Computed values

PET-MAD-S 1.6 (machine-learned potential) predicts that ReO3-type AlF3 (remark: without LO-TO splitting) has an ω_max(Γ) of 668 1/cm.